Computed values

Compound; Space group; Method; Heat of formation [eV atom⁻¹]; experiment
LaRu2RhB2; Cmmm; r²SCAN; -0.57; -
LaAlO₃; P2₁/m; r²SCAN; -3.58; LaAlO3 (perovskite, R-3c): formation enthalpy -1801.6 kJ/mol (298 K)